Q: What does r2SCAN+SOC give for TaAlF6 (space group Fm-3m)?
A: The formation energy is -2.91 eV/atom.

Q: What does HSE06 hybrid DFT give for AgGaSTe (space group Cc)?
A: The formation energy is -0.48 eV/atom.

Task: estimate the r2SCAN+D3(BJ) result for ScNbSn (space group P4/nmm).
Answer: formation energy -0.52 eV/atom

Task: estimate the HSE06 hybrid DFT result for Pd2NiAl3 (space group P4/mmm).
Answer: formation energy -0.92 eV/atom

Task: estimate the r2SCAN+SOC result for Y2Ga3Al3 (space group Pmmm).
Answer: formation energy -0.49 eV/atom

Task: estimate the DFT (PBEsol) result for BeAlSiPN2 (space group Cc).
Answer: formation energy -0.86 eV/atom

Task: estimate the OFR2 result for FeAgO4 (space group I-4) (remark: doubtful: it includes the strain energy of another functional's geometry).
Answer: formation energy -0.58 eV/atom

Q: What does r2SCAN+rVV10 give for Sc2NiZn (space group Amm2)?
A: The formation energy is -0.38 eV/atom.

Q: What does MS-B86bl give for Cd2Zn4SeS5 (space group P1) (remark: doubtful: it includes the strain energy of another functional's geometry)?
A: The formation energy is -0.64 eV/atom.

Task: estimate the DFT (PBEsol) result for Ge3SeTe2 (space group Immm).
Answer: formation energy -0.12 eV/atom

Q: What does HSE06 hybrid DFT give for ordered WSi0.75Ge1.25 (space group Imm2)?
A: The formation energy is -0.08 eV/atom.

Q: What does DFT (PBEsol) give for CsTlO2 (space group R3m)?
A: The formation energy is -1.01 eV/atom.

Q: What does HSE06 hybrid DFT give for AlSnSe2 (space group I4/mcm)?
A: The formation energy is -0.66 eV/atom.

Task: estimate the BEEF-vdW result for Lu2PbI2 (space group R-3m).
Answer: formation energy -0.95 eV/atom

Q: What does AM05 give for GaAl3BAs5 (space group R3m) (remark: doubtful: it includes the strain energy of another functional's geometry)?
A: The formation energy is -0.18 eV/atom.

Task: estimate the DFT (PBEsol) result for ordered K0.5Na2.5H2F (space group Cm).
Answer: formation energy -1.02 eV/atom